formula	symmetry	functional	double refraction	refraction index
Cs2Na2ZrTe4	C222	r2SCAN, of the electrons alone, at long wavelengths	0.111	2.023